Compound; Symmetry; System; Theory; Remark; γ_surf [J/m^2]
(110)-oriented rock-salt tin(II) selenide surface; Fm-3m; slab thickness = 8.4 Å; revTPSS; -; 0.2
Cs5F4Cl; C2/m; (100) surface, 12.5 Å film; r2SCAN+SOC; doubtful: it includes the strain energy of another functional's geometry; 0.2